Relaxed structures from a DFT study of interstitial O near the interface of amorphous Al2O3 on amorphous SiO2

They can include metastable forms and reference structures, such as a clean host or a free molecule. Learned potentials proposed many of the starting structures, and made any amorphous part.

A periodic cell (Al104O297Si70, charge +1, net moment 1 μB), relaxed in HSE06:
471
Lattice="11 11 0 -11 11 0 0 0 24.3453" pbc="T T T"
Al 2.377 8.449 0.029
Al 2.52 2.929 0.107
Al -5.646 12.011 0.126
Al 5.344 12.015 0.093
Al 2.487 13.913 0.131
Al 2.355 19.453 0.062
O 2.878 6.373 0.177
O 2.869 17.357 0.215
Si 7.14 7.441 0.276
Si -3.899 7.454 0.252
O 1.062 1.986 0.361
Si -2.121 5.202 0.383
O -6.838 8.735 0.362
O 4.178 8.744 0.357
O 1.03 12.958 0.359
Si -2.11 16.161 0.412
O -6.92 13.177 0.496
O 4.076 13.178 0.478
O -8.645 10.322 0.61
O 2.353 10.323 0.589
Al -5.003 15.851 0.582
Al 5.985 15.858 0.564
Al -0.476 2.861 0.756
Al -10.142 11.249 0.773
Al 0.839 11.229 0.768
Al -0.495 13.81 0.851
O -1.576 1.587 0.961
O -3.358 4.382 1.129
O -3.361 15.366 1.137
O -4.945 6.569 1.183
O 6.064 6.572 1.186
Al -1.168 7.792 1.214
O -2.922 8.338 1.244
O -1.548 12.529 1.214
O 8.112 8.298 1.294
Al -1.131 18.752 1.26
Al -7.194 10.04 1.614
Al 3.807 10.059 1.589
O -1.444 17.028 1.643
O 2.666 3.762 1.719
O -1.515 6.064 1.654
O 1.873 8.032 1.684
O -5.883 11.214 1.739
O 5.124 11.224 1.715
O 1.862 19.031 1.722
O 2.645 14.687 1.759
Al 2.4 6.356 1.903
Al 2.387 17.352 1.939
O -5.563 15.125 2.065
O 5.428 15.128 2.055
Al 4.177 13.943 2.154
Al -6.822 13.967 2.153
O -0.086 3.603 2.328
Al 8.486 12.242 2.325
O -0.068 14.541 2.402
O -10.399 10.902 2.531
O 0.614 10.876 2.52
O -0.482 8.535 2.587
Al -2.512 12.276 2.585
O -0.471 19.497 2.646
O 7.496 10.832 2.69
Al -3.604 9.116 2.826
O -3.54 10.854 2.802
Al -3.908 4.117 2.938
Al -0.649 5.19 2.933
O 1.172 5.586 2.9
Al -5.563 6.788 2.922
Al 5.446 6.788 2.922
Al 7.444 9.088 2.877
Al 1.263 9.213 2.871
O 1.211 16.538 2.944
Al 1.224 20.23 2.904
O -5.196 8.468 2.964
O 5.839 8.462 3.011
O 7.11 13.281 3.012
Al -3.873 15.118 2.994
Al -0.679 16.133 2.981
Al 1.537 3.737 3.104
O -3.938 13.28 3.098
O 3.689 6.459 3.164
O -7.952 9.889 3.184
O 3.089 9.907 3.177
Al 5.957 11.871 3.215
Al 1.535 14.687 3.178
O 3.697 17.444 3.188
Al -5.104 11.879 3.267
O -1.371 1.49 3.632
O -6.614 13.024 3.619
O 4.448 13.017 3.623
O -2.239 15.369 3.676
O 1.65 2.071 3.813
O -2.242 4.234 3.754
Al 0.277 1.008 3.902
O -4.591 5.615 3.922
Al 0.318 11.906 3.93
O 1.682 12.995 3.866
O -4.649 16.604 3.919
O -1.42 12.333 3.983
O -2.622 8.416 4.081
O 8.42 8.46 4.173
O -0.937 6.28 4.258
Al -0.816 8.024 4.313
O -0.812 17.23 4.317
O 2.709 4.12 4.414
O 2.752 15.073 4.442
Al -0.802 18.967 4.405
O 0.977 8.548 4.501
O 0.918 19.722 4.598
Al -7.209 10.325 4.701
Al 3.913 10.324 4.673
O -5.517 10.868 4.699
O 5.61 10.908 4.683
Al 3.049 5.788 4.752
Al 3.013 16.762 4.766
Al -1.922 2.676 4.855
Al -7.889 13.376 4.944
Al 3.159 13.348 4.976
Al -1.86 16.154 5.34
O -0.294 3.069 5.426
Al -1.94 5.294 5.353
Al -1.596 13.325 5.439
O -0.096 14.197 5.441
O 0.01 0.186 5.535
O 0.254 10.904 5.454
O 3.6 8.82 5.577
O 3.01 11.547 5.588
O -8.161 11.56 5.554
O 8.241 12.215 5.623
O -7.495 8.851 5.65
O 4.411 5.731 5.803
Al -4.816 5.972 5.767
Al -3.148 8.266 5.784
O 4.393 16.69 5.806
Al -4.775 16.939 5.754
Al 7.986 8.145 5.901
Al 1.914 8.351 5.937
O -2.627 14.607 6.048
O -3.027 17.302 5.977
Al 1.822 19.36 6.02
O -2.66 3.777 6.103
O -3.032 6.462 6.056
O 2.002 6.605 6.079
O -4.947 7.764 6.109
O -3.038 10.06 6.104
O 1.984 17.612 6.104
O 6.151 7.717 6.226
O -1.168 8.36 6.157
Al -4.516 11.045 6.221
Al 6.632 11.069 6.191
O -1.148 19.039 6.222
O 8.003 9.914 6.337
Al -1.3 10.416 6.44
Al 9.403 10.995 6.356
O -0.69 5.5 6.641
Al -9.543 11.182 6.59
Al 1.608 11.158 6.572
O -4.472 12.675 6.607
O -7.46 13.997 6.627
O 3.558 13.948 6.683
O -0.692 16.379 6.731
Al 4.781 8.58 6.849
O -1.523 12.198 6.771
Al -0.114 3.891 6.914
Al -6.299 8.561 6.887
O 6.567 12.685 6.923
Al 0.005 14.844 7.036
O -4.924 15.584 7.03
Al -3.898 14.166 7.144
O 6.084 15.653 7.061
Al 4.326 4.565 7.215
O 5.594 10.085 7.213
O 1.723 9.515 7.323
O -5.399 10.006 7.269
Al 7.154 14.296 7.253
Al 4.322 15.55 7.274
O -9.363 9.568 7.385
O 1.48 4.186 7.588
Al -1.19 6.93 7.577
Al -1.154 17.832 7.61
O 1.399 1.48 7.749
O 1.283 12.444 7.708
O 1.573 15.205 7.679
Al 1.784 5.904 7.753
Al 1.834 16.924 7.807
O 10.068 10.41 8.018
O 9.726 11.847 8
Al 2.575 2.842 8.199
O -0.85 10.449 8.18
O 3.465 5.787 8.319
Al -0.478 12.279 8.344
Al 2.543 13.788 8.259
O 3.528 16.869 8.329
O -0.861 3.235 8.402
O 0.451 6.943 8.415
O -0.867 14.064 8.392
O -2.247 8.138 8.486
O -7.02 8.767 8.521
O 4.03 8.752 8.479
O 0.483 17.918 8.463
O -2.204 19.072 8.545
O -2.246 5.74 8.75
O -2.296 16.657 8.728
Al 0.058 1.812 8.904
O -3.665 14.274 8.947
Al -8.569 9.421 9.037
Al 2.461 9.381 8.987
Al -5.284 9.607 9.002
Al 5.702 9.62 8.962
O 7.388 14.396 9.031
O -6.841 14.523 8.992
O 4.268 14.608 8.97
Al -2.059 9.717 9.218
Al 8.872 9.676 9.192
O -3.672 10.39 9.326
O 7.305 10.396 9.309
Al -2.032 15.015 9.33
Al -2.007 4.134 9.408
Al -3.246 7.032 9.406
Al -3.25 17.967 9.401
O -4.779 7.922 9.617
O 6.23 7.905 9.613
O 5.051 11.104 9.722
O -5.936 11.083 9.756
Al -5.21 14.603 9.807
O 1.612 2.663 9.876
O 1.953 13.7 9.948
Al 5.815 14.665 9.875
O 2.435 10.837 9.963
O -8.539 10.874 10.037
Al 3.641 5.286 10.127
Al 3.698 16.352 10.134
O 1.683 5.41 10.176
Al 0.666 6.877 10.194
O -0.16 11.998 10.182
O 1.77 16.435 10.201
Al 0.689 17.856 10.241
O 1.902 8.185 10.251
O 1.881 19.224 10.309
O -0.069 0.885 10.393
O -5.463 16.235 10.358
O 5.592 16.303 10.411
Al -4.322 11.623 10.54
Al 6.662 11.625 10.527
O -1.475 9.841 10.829
O 9.517 9.809 10.782
Al 1.586 12.212 10.819
O -1.125 4.105 10.928
O -1.258 15.121 10.882
Al -9.338 12.191 11.007
O -2.701 12.189 10.959
O 8.302 12.152 10.979
O -3.225 6.725 11.127
O 3.967 6.815 11.106
Al 4.023 10.801 11.113
O -5.087 13.374 11.089
O 5.929 13.389 11.105
O -3.244 17.668 11.125
O 3.996 17.893 11.11
Al 5.835 6.932 11.191
Al -5.15 6.975 11.218
O -0.697 7.214 11.152
Al -6.936 10.795 11.168
Si -1.336 11.382 11.217
O -0.697 18.199 11.16
Al 1.354 3.965 11.297
Si 9.628 11.312 11.289
Al 1.548 14.928 11.291
Si 2.912 7.951 11.586
Si 2.908 18.978 11.63
O 3.19 4.049 11.651
O 3.352 15.141 11.682
O 3.689 9.277 11.841
O -7.35 9.316 11.94
O 5.793 10.907 11.945
O -5.195 10.91 11.979
Si -1.95 7.055 12.136
O 3.079 11.937 12.08
O -7.867 11.979 12.13
Si -1.961 18.016 12.124
O -3.363 3.928 12.179
O 0.95 13.338 12.19
O -3.437 14.971 12.244
O 0.931 2.326 12.287
Si -1.796 4.257 12.419
Si -1.849 15.248 12.379
O 0.824 4.943 12.649
Si 6.46 13.943 12.597
Si -4.596 13.956 12.584
O 0.922 15.9 12.625
O 1.946 7.356 12.713
O -0.783 11.579 12.719
O 6.001 7.731 12.755
O -4.972 7.783 12.77
O 10.138 11.546 12.807
O 1.969 18.336 12.751
O -1.759 5.731 13.041
O -1.741 16.708 13.039
O -2.41 8.227 13.139
O -2.436 19.205 13.104
Si 3.642 3.997 13.243
O -5.753 14.87 13.243
Si -0.209 12.981 13.309
O 5.353 14.88 13.313
Si 3.742 15.024 13.276
Si -0.252 1.942 13.383
O -1.286 3.151 13.442
O -1.292 14.142 13.38
Si -4.898 11.241 13.538
Si 6.094 11.223 13.504
O -4.183 12.707 13.526
O 6.855 12.672 13.514
Si 1.605 5.991 13.558
Si 1.648 16.949 13.572
Si 3.254 12.09 13.711
Si -3.905 8.409 13.794
Si 7.071 8.376 13.765
Si -7.736 12.097 13.78
O 3.04 5.304 13.982
O 3.164 13.68 13.989
O 3.098 16.305 14.034
O -4.068 10.017 14.123
O 6.905 9.985 14.085
O -7.879 13.68 14.052
O -6.333 11.469 14.248
O 4.661 11.472 14.197
O -8.873 11.209 14.478
O 2.144 11.215 14.47
O 0.687 6.454 14.775
O 0.166 12.745 14.85
O 0.696 17.385 14.776
O 0.125 1.706 14.918
O -3.975 7.717 15.249
O 7.024 7.705 15.233
Si -9.931 11.62 15.64
Si 1.069 11.646 15.603
O 0.25 10.391 16.149
Si -0.011 6.545 16.211
Si -0.008 17.514 16.205
O 0.274 21.354 16.181
O -1.19 5.453 16.43
O -0.649 8.013 16.448
O -1.189 16.43 16.447
O -0.646 18.986 16.428
Si -4.137 7.836 16.846
Si 6.863 7.833 16.829
O -9.142 12.325 16.827
O 1.836 12.336 16.817
O 5.397 7.284 17.231
O 1.149 6.292 17.288
O -5.605 7.298 17.255
O -3.895 9.41 17.288
Si -0.302 9.361 17.263
O 7.09 9.41 17.275
O 1.148 17.289 17.294
Si -0.313 20.32 17.271
O -3.21 6.711 17.545
O -3.201 17.725 17.541
O -2.856 12.187 17.584
O 8.158 12.177 17.588
O 1.722 3.756 17.684
Si -2.156 5.515 17.739
O 1.7 14.755 17.698
Si -2.16 16.518 17.75
O -2.789 4.004 17.926
O -7.797 8.328 17.933
O 3.215 8.332 17.92
O -2.812 15.016 17.941
O -1.549 9.994 18.045
O 9.435 9.963 18.037
Si 1.887 2.233 18.139
Si -3.035 10.589 18.059
Si 7.956 10.578 18.055
Si 1.871 13.228 18.138
Si 1.866 5.251 18.266
O 3.421 5.7 18.289
Si -6.785 7.116 18.307
Si 4.224 7.118 18.292
Si 1.861 16.249 18.274
O 3.419 16.694 18.291
O 0.732 9.014 18.437
O 0.706 19.973 18.457
Si -2.995 13.52 18.57
Si 8.022 13.514 18.569
O -7.686 13.013 18.867
O 3.303 13.023 18.862
O -1.257 6.057 18.979
Si -8.799 8.998 18.998
Si 2.223 9.011 18.989
O -1.262 17.063 18.993
O 0.763 1.718 19.209
O -8.386 10.517 19.247
O 2.653 10.523 19.245
O 0.755 12.695 19.21
O -4.477 13.282 19.216
O 6.539 13.289 19.215
O -3.718 10.763 19.528
O 7.27 10.761 19.523
O 1.11 5.246 19.706
O 1.109 16.255 19.717
O -1.934 2.427 19.831
O 4.736 7.278 19.838
O -1.946 13.427 19.826
O -6.287 7.268 19.858
Si -7.667 11.78 19.918
Si 3.338 11.8 19.922
Si -4.666 11.943 20.129
Si 6.346 11.956 20.137
O -6.165 11.388 20.207
O 4.84 11.429 20.235
Si -0.337 5.737 20.271
O 2.359 8.138 20.348
Si -0.338 16.74 20.285
O 2.334 19.126 20.355
Si 0.811 1.393 20.812
Si 0.803 12.383 20.816
Si 3.685 7.527 21.05
O -1.276 4.695 21.062
Si -7.342 7.527 21.067
O -1.277 15.692 21.067
Si -1.41 3.124 21.208
O -8.606 12.217 21.19
O 2.389 12.222 21.191
Si -1.424 14.123 21.205
O -0.021 0.112 21.303
O -0.007 11.093 21.325
O -0.03 6.835 21.381
O -0.027 17.823 21.41
O 0.087 2.614 21.575
O -4.371 12.317 21.642
O 6.659 12.336 21.646
O 0.067 13.598 21.572
O 3.377 6.201 21.9
O 3.353 17.209 21.93
O -6.706 8.635 22.053
O 4.327 8.608 22.064
O -1.104 8.967 22.142
O -1.074 19.973 22.136
O -2.41 2.818 22.435
O -2.443 13.827 22.417
Si 10.117 10.508 22.549
Si -0.013 7.861 22.61
Si -0.898 10.502 22.556
Si 0.008 18.868 22.623
O -2.321 11.229 22.731
O 8.677 11.203 22.73
Si -3.289 12.507 22.804
Si 7.737 12.5 22.818
O 1.487 8.361 22.929
O 1.515 19.361 22.932
O 2.495 4.093 23.227
Si 3.431 5.389 23.288
Si -5.979 9.176 23.35
O 5.099 10.736 23.346
O 2.471 15.089 23.258
Si 3.405 16.386 23.312
Si 5.059 9.164 23.353
O -5.921 10.745 23.367
O -4.558 8.413 23.528
O 6.484 8.416 23.558
O -6.043 15.937 23.604
O 4.94 15.932 23.597
O -3.046 6.262 23.87
O -3.003 17.251 23.893
O -0.543 7.331 24.05
O -0.198 10.487 23.997
O -0.158 21.519 23.975
O -0.507 18.373 24.075
O -1.001 4.251 24.181
O -4.117 12.723 24.17
O 6.887 12.716 24.177
O -1.015 15.165 24.226

A periodic cell (Al104O297Si70), relaxed in HSE06:
471
Lattice="11 11 0 -11 11 0 0 0 24.3453" pbc="T T T"
Al 2.121 8.903 0.021
Al 2.382 19.437 0.042
Al 2.543 2.885 0.072
Al -5.583 12.012 0.122
Al 5.308 12.074 0.105
Al 2.461 13.961 0.145
Si 7.029 7.47 0.244
O 2.883 17.377 0.218
O 1.052 1.966 0.282
O 2.987 6.167 0.293
Si -3.897 7.448 0.262
O -6.814 8.742 0.337
O 3.951 8.916 0.299
Si -2.127 5.191 0.393
O 0.973 13.068 0.36
Si -2.157 16.245 0.411
O -6.873 13.153 0.464
O 4.051 13.249 0.502
O -8.623 10.321 0.584
Al -5.033 15.859 0.595
Al 5.984 15.859 0.588
Al -0.466 2.867 0.729
O 2.198 10.59 0.686
Al -10.128 11.247 0.747
O -1.617 1.633 0.897
Al 0.538 11.408 0.913
Al -0.51 13.922 0.876
O -3.364 4.376 1.138
Al -1.192 18.844 1.119
O -4.946 6.573 1.194
O 6.001 6.583 1.185
Al -1.174 7.774 1.228
O 8.04 8.363 1.192
O -3.374 15.42 1.158
O -2.925 8.337 1.251
O -1.332 12.443 1.281
O 1.79 8.139 1.602
Al -7.155 10.056 1.587
Al 3.695 10.202 1.611
O -1.49 17.134 1.628
O 2.661 3.64 1.699
O -1.516 6.055 1.659
O -5.83 11.216 1.73
O 5.067 11.29 1.723
O 1.864 19.04 1.692
O 2.605 14.768 1.77
Al 2.371 6.47 1.877
Al 2.383 17.366 1.954
Al -6.812 13.93 2.137
O -5.571 15.115 2.074
O 5.42 15.16 2.086
Al 4.138 14.009 2.187
O -0.062 3.604 2.295
Al 8.472 12.294 2.289
O -0.142 14.643 2.428
O -10.345 10.957 2.505
O -0.512 19.638 2.467
O -0.524 8.528 2.608
O 0.502 10.896 2.634
O 7.449 10.896 2.602
Al -2.456 12.262 2.604
Al -3.601 9.108 2.843
Al 7.354 9.169 2.752
O -3.492 10.852 2.804
Al 1.287 20.29 2.835
Al -0.66 5.166 2.945
O 1.178 5.606 2.857
Al -5.56 6.789 2.946
Al 5.385 6.839 2.916
O 5.771 8.517 2.918
Al 1.2 9.25 2.901
O 1.15 16.61 2.944
Al -3.892 4.133 2.976
O -5.201 8.475 2.955
O 7.099 13.307 3.045
Al -3.886 15.152 2.995
Al -0.718 16.266 2.992
Al 1.559 3.747 3.066
O -3.886 13.293 3.056
O 3.634 6.553 3.186
O -7.913 9.912 3.151
O 3.021 9.96 3.198
Al 5.927 11.917 3.235
Al 1.484 14.755 3.193
O 3.691 17.456 3.203
Al -5.076 11.886 3.273
O -1.354 1.502 3.555
O -6.574 13.026 3.623
O 4.405 13.069 3.641
O -2.215 4.235 3.727
O -2.269 15.495 3.698
O 1.665 2.095 3.825
O 1.646 13.055 3.85
Al 0.283 1.048 3.897
O -4.577 5.629 3.948
O -4.686 16.652 3.909
Al 0.302 11.957 4.029
O -1.435 12.393 4.035
O -2.647 8.386 4.102
O 8.317 8.525 4.056
Al -0.848 19.121 4.141
O -0.922 6.244 4.293
Al -0.844 7.989 4.334
O -0.888 17.396 4.331
O 2.721 4.135 4.381
O 2.707 15.132 4.444
O 0.94 19.657 4.442
O 0.931 8.552 4.511
Al 3.011 5.804 4.741
Al -7.206 10.298 4.704
Al 3.882 10.383 4.691
O -5.5 10.853 4.688
O 5.587 10.932 4.676
Al 3.03 16.804 4.812
Al -1.966 2.498 4.921
Al -7.882 13.389 4.94
Al 3.124 13.403 4.998
Al -1.966 5.204 5.344
Al -1.916 16.271 5.356
O 0.088 0.14 5.476
O -0.334 2.945 5.455
O 0.233 10.924 5.516
O -8.104 11.582 5.545
Al -1.617 13.363 5.501
O -0.088 14.182 5.501
O -7.586 8.839 5.649
O 3.509 8.876 5.573
O 2.956 11.6 5.595
Al 7.705 8.229 5.736
O 8.349 12.026 5.672
Al -4.848 16.949 5.736
O 4.361 5.68 5.801
Al -4.796 5.958 5.814
Al -3.144 8.245 5.815
O 4.417 16.673 5.821
O -1.172 19.731 5.867
O -2.784 3.688 6.024
Al 1.851 8.359 5.955
O -3.057 17.461 5.987
Al 1.602 19.339 6.033
O -3.004 6.433 6.088
O 1.96 6.606 6.072
O 5.972 7.733 6.064
O -4.948 7.754 6.124
O -3.047 10.049 6.123
O -2.64 14.681 6.051
O 2.01 17.602 6.145
O -1.182 8.331 6.172
Al 9.407 10.703 6.186
Al -4.528 11.04 6.229
Al 6.618 11.231 6.269
O 7.825 9.841 6.426
Al -1.322 10.423 6.474
Al -9.491 11.2 6.556
Al 1.6 11.168 6.623
O -4.443 12.686 6.588
O -0.732 5.363 6.658
O -7.526 13.992 6.652
O 3.476 14.014 6.698
O -0.737 16.428 6.73
O -0.212 19.079 6.684
Al 4.695 8.635 6.83
O -1.563 12.213 6.812
Al -0.138 3.755 6.942
Al -6.352 8.547 6.851
O 6.193 12.755 6.961
O -4.926 15.605 6.998
Al -3.903 14.19 7.147
Al -0.02 14.892 7.067
O 6.098 15.688 7.139
Al 4.312 4.537 7.236
O 5.507 10.117 7.193
Al 7.031 14.192 7.209
O -5.44 9.998 7.25
Al 4.341 15.539 7.303
O 1.686 9.515 7.357
O -9.315 9.642 7.415
Al -1.23 6.823 7.569
O 1.297 1.463 7.749
O 1.412 4.154 7.65
Al 1.756 5.869 7.728
O 1.263 12.447 7.757
O 1.525 15.225 7.757
Al 1.894 16.92 7.835
Al -1.049 17.795 7.799
O 9.837 10.963 7.938
O -0.878 10.445 8.205
Al 2.514 2.83 8.257
O -0.992 2.948 8.315
O 3.435 5.783 8.304
Al 2.521 13.807 8.293
O 0.424 6.878 8.41
Al -0.503 12.29 8.371
O -0.895 14.089 8.406
O 3.563 16.853 8.364
O -2.236 8.063 8.505
O -7.002 8.715 8.523
O 3.996 8.735 8.486
O -2.132 19.141 8.454
Al -0.273 1.359 8.604
O 0.547 17.791 8.613
O -2.247 5.641 8.748
O -2.244 16.722 8.799
Al 5.668 9.649 8.921
O -3.656 14.329 8.945
Al -8.541 9.4 9.032
Al 2.433 9.362 9.011
Al -5.291 9.544 8.982
Al 8.871 9.829 8.975
O 7.356 14.304 9.009
O -6.771 14.562 8.953
O 4.236 14.596 9.012
Al -2.064 9.654 9.229
O -3.679 10.332 9.305
O 7.266 10.422 9.262
Al -2.032 3.992 9.351
Al -3.241 6.941 9.405
Al -2.031 15.047 9.366
Al -3.188 18.093 9.401
O -4.759 7.862 9.618
O 6.25 7.935 9.576
O -5.935 11.033 9.744
O 5.015 11.083 9.752
Al -5.194 14.627 9.827
Al 5.816 14.606 9.864
O 1.885 2.686 9.957
O -8.527 10.833 10.046
O 2.41 10.807 10.001
O 1.95 13.681 9.989
Al 3.669 5.31 10.116
O 1.728 5.397 10.215
Al 0.672 6.825 10.187
O -0.171 11.994 10.198
Al 3.736 16.302 10.165
O -0.074 0.937 10.29
O 1.882 8.161 10.265
O 1.85 16.393 10.312
O 1.941 19.199 10.33
O 5.62 16.243 10.433
O -5.43 16.265 10.368
Al 0.776 17.808 10.374
Al -4.328 11.582 10.505
Al 6.643 11.61 10.519
O 9.558 9.822 10.577
O -1.492 9.825 10.842
Al 1.577 12.189 10.837
O -1.174 4.053 10.871
O 8.307 12.121 10.938
Al -9.319 12.203 10.917
O -2.712 12.18 10.893
O -1.227 15.141 10.903
O -3.202 6.675 11.134
O 3.992 6.853 11.073
Al 4.01 10.772 11.145
O -5.085 13.37 11.087
O 5.922 13.355 11.13
O -3.203 17.745 11.114
O 4.047 17.854 11.138
Al -5.112 6.927 11.224
Al 5.858 6.955 11.162
O -0.674 7.183 11.155
Al -6.931 10.769 11.166
Si 9.652 11.286 11.194
Si -1.36 11.372 11.206
O -0.639 18.21 11.233
Al 1.498 3.916 11.309
Al 1.592 14.886 11.35
Si 2.902 7.933 11.596
Si 2.969 18.953 11.641
O 3.307 4.102 11.693
O 3.387 15.074 11.751
O 3.64 9.271 11.902
O -7.305 9.293 11.972
O -5.167 10.885 11.961
O 5.802 10.867 11.955
Si -1.921 6.993 12.137
O 3.085 11.933 12.104
O -7.838 11.963 12.118
Si -1.938 18.039 12.147
O -3.38 3.909 12.206
O 0.945 13.3 12.224
O -3.415 14.954 12.207
O 0.964 2.271 12.252
Si -1.796 4.193 12.368
Si -1.837 15.257 12.392
Si -4.563 13.93 12.578
Si 6.459 13.91 12.617
O 0.895 4.855 12.669
O 1.967 7.295 12.724
O 6.02 7.726 12.747
O 10.184 11.469 12.709
O -0.85 11.586 12.723
O 0.935 15.855 12.681
O 2.001 18.286 12.732
O -4.94 7.75 12.771
O -1.708 5.658 13.018
O -1.764 16.717 13.056
O -2.419 19.222 13.133
O -2.373 8.16 13.152
Si -0.232 1.872 13.312
Si 3.714 3.997 13.284
Si -0.235 12.966 13.32
O -5.682 14.836 13.312
Si 3.76 14.982 13.339
O -1.282 3.065 13.371
O -1.288 14.155 13.404
O 5.368 14.824 13.389
Si -4.857 11.218 13.514
Si 6.096 11.195 13.51
O 6.872 12.633 13.52
O -4.119 12.672 13.497
Si 1.641 5.931 13.572
Si 1.68 16.922 13.592
Si 3.254 12.066 13.733
Si -3.87 8.379 13.784
Si 7.074 8.365 13.774
Si -7.697 12.085 13.755
O 3.087 5.287 14.04
O -7.845 13.666 14.045
O -4.028 9.99 14.099
O 6.899 9.964 14.118
O 3.158 13.648 14.056
O 3.118 16.277 14.082
O 4.665 11.448 14.209
O -6.285 11.469 14.231
O -8.812 11.19 14.485
O 2.14 11.185 14.483
O 0.704 6.398 14.778
O 0.722 17.407 14.774
O 0.116 1.618 14.854
O 0.143 12.713 14.859
O -3.956 7.702 15.247
O 7.007 7.676 15.237
Si -9.908 11.59 15.609
Si 1.05 11.612 15.6
O 0.221 10.354 16.123
Si -0.001 6.511 16.206
Si 0.009 17.495 16.199
O 0.335 21.307 16.17
O -1.182 5.422 16.432
O -0.65 7.976 16.438
O -1.174 16.407 16.415
O -0.634 18.96 16.449
Si -4.131 7.819 16.838
Si 6.87 7.81 16.834
O -9.171 12.342 16.803
O 1.801 12.279 16.837
O -5.601 7.279 17.237
Si -0.309 9.328 17.246
O 1.149 6.284 17.302
O 5.413 7.269 17.277
O -3.902 9.393 17.288
O 7.116 9.386 17.278
O 1.165 17.245 17.284
Si -0.286 20.303 17.268
O -3.208 6.696 17.543
O -3.185 17.695 17.527
O -2.843 12.162 17.586
O 8.166 12.166 17.576
O 1.716 3.753 17.703
Si -2.153 5.5 17.735
O 1.732 14.71 17.695
Si -2.144 16.489 17.718
O -2.789 3.992 17.927
O -7.798 8.293 17.92
O 3.234 8.337 17.939
O -2.798 14.987 17.912
O -1.552 9.956 18.042
O 9.464 9.969 18.015
Si 7.978 10.566 18.044
Si 1.878 2.222 18.129
Si -3.033 10.564 18.057
Si 1.882 13.183 18.144
Si 1.864 5.247 18.286
O 3.418 5.699 18.315
Si -6.774 7.091 18.293
Si 4.229 7.114 18.328
Si 1.889 16.209 18.259
O 3.444 16.662 18.278
O 0.738 9.007 18.415
O 0.717 19.957 18.47
Si -2.974 13.502 18.562
Si 8.03 13.499 18.562
O -7.687 12.999 18.843
O 3.324 12.958 18.841
O -1.257 6.056 18.972
Si -8.781 8.983 18.99
Si 2.213 8.98 19.004
O -1.235 17.019 18.957
O 0.768 1.683 19.202
O -8.349 10.5 19.218
O 0.78 12.678 19.243
O -4.449 13.272 19.226
O 6.55 13.268 19.21
O 2.636 10.479 19.337
O -3.714 10.744 19.527
O 7.304 10.746 19.518
O 1.097 5.237 19.722
O 1.142 16.222 19.703
O -1.922 2.412 19.82
O -6.269 7.254 19.842
O -1.913 13.43 19.81
O 4.722 7.271 19.879
Si -7.659 11.773 19.9
Si 3.364 11.769 19.939
Si -4.65 11.931 20.132
Si 6.372 11.934 20.134
O -6.155 11.402 20.212
O 4.869 11.394 20.223
Si -0.306 16.727 20.249
Si -0.354 5.727 20.273
O 2.309 8.052 20.328
O 2.362 19.129 20.356
Si 0.82 1.407 20.815
Si 0.849 12.376 20.849
O -1.317 4.694 21.048
Si -7.31 7.534 21.058
Si 3.651 7.53 21.08
O -1.228 15.692 21.064
Si -1.403 3.12 21.196
O -8.597 12.199 21.175
O 2.442 12.253 21.209
Si -1.399 14.125 21.192
O -0.002 17.856 21.325
O -0.028 0.161 21.365
O -0.06 6.827 21.386
O 0.087 11.066 21.387
O 0.119 2.664 21.533
O -4.337 12.282 21.649
O 6.687 12.321 21.637
O 0.074 13.576 21.59
O 3.387 17.228 21.938
O 3.397 6.237 21.985
O -6.673 8.656 22.027
O 4.231 8.725 22.001
O -1.13 8.975 22.141
O -1.06 19.987 22.093
O -2.376 2.78 22.431
O -2.445 13.857 22.388
Si -0.045 7.858 22.605
Si -0.855 10.49 22.584
Si 10.104 10.505 22.578
Si 0.013 18.867 22.566
O -2.238 11.283 22.747
O 8.652 11.168 22.777
Si -3.252 12.522 22.793
Si 7.739 12.49 22.834
O 1.447 8.411 22.896
O 1.51 19.35 22.927
O 2.567 4.023 23.166
Si 3.48 5.336 23.326
Si -5.945 9.178 23.334
Si 4.914 9.247 23.331
O 5.04 10.817 23.332
O 2.467 15.121 23.254
Si 3.421 16.401 23.32
O -5.86 10.746 23.363
O -4.537 8.396 23.514
O -5.969 15.877 23.544
O 6.298 8.427 23.566
O 4.948 15.936 23.609
O -3.044 6.257 23.879
O -3.081 17.294 23.876
O -0.181 10.419 24.047
O -0.559 18.321 23.978
O -0.186 21.456 24.016
O -0.55 7.344 24.052
O -1.004 4.263 24.162
O -4.035 12.709 24.188
O 6.857 12.751 24.164
O -1.086 15.22 24.228
